First-principles data

aqueous conversion of [Cr(C2H8N2)(OH)(H2O)3]²⁺ (octahedral, quartet, ligand bound by 2 amine N) to [Cr(C2H9N2)(OH)2(H2O)3]²⁺ (octahedral, quartet, ligand bound by 1 amine N, protonated at amine N), balanced by liquid water; ligand, in any protonation state: ethylenediamine by r²SCAN-D4/SMD//B3LYP-D4 with no outer waters (remark: not checked against measurements) => standard Gibbs free energy change at 25 °C 21.5 kJ mol⁻¹
HfB2 [P6/mmm], Cl trapped at a vacancy of Hf, Cl adjacent to 4 B and 2 Hf, including the cost of creating the Hf vacancy, relative to gas-phase Cl2 and pure hafnium by RPBE on rescaled r²SCAN geometries (remark: not checked against measurements) => heat of solution without zero-point correction 9.20 eV, dissolution energy with r2SCAN zero-point correction 9.24 eV
α-quartz SiO2 [P3_221], (F_{O}–Hf_{Si}) defect complex, total magnetic moment 1 μB for q = 0 and 0 μB for q = -1, metastable configuration at q = 0 by HISS (remark: one charge is never the lowest (negative U); it has rearranged away from the named sites; one vibration describes it poorly; such barriers missed their lab check, and real ones can be far lower) => electron capture barrier E_b (classical, CCD, initial charge state q = 0) 0.11 eV, Marcus electron-capture barrier, q = 0 0.13 eV
hydroxylated (-111) surface of monoclinic HfO2 with 2.3 terminal and 2.3 bridging OH groups per nm², surface O atom (bonded to H and 2 Hf; 0.3 Å below the adsorbate-free surface's top heavy atom) beside the adsorbed product of the step O-Hf(OtBu)3* + H2O → O-Hf(OH)(OtBu)2* + tBuOH (earlier: Hf(OtBu)4 binds at O-H and loses OtBu as tBuOH), adsorbate coverage of 0.76 per nm² by HSE06 ΔSCF on r²SCAN+rVV10 geometries (remark: its lab check passed, but had no case like this; the product may have lower forms) => binding energy E_b of the oxygen 1s level with respect to the vacuum level of the surface without adsorbates (calibrated to one measured line) 536.29 eV, O 1s BE shift from the substrate signal 1.10 eV